DFT results

crystal  case  method  remark  mean bond length of Nb [Å]  shortest bond of Nb [Å]  effective coordination number of Nb  largest displacement of Nb from its ideal site [Å]  largest displacement of O from its ideal site [Å]
K/Nb co-doped perovskite CaTiO$_3$ (2 K_Ca + 2 Nb_Ti per 8 f.u.)  single special quasirandom structure, fully relaxed (zero stress), SG Cc  r²SCAN+rVV10  not checked against measurements  1.970  1.903  5.8  0.14  0.51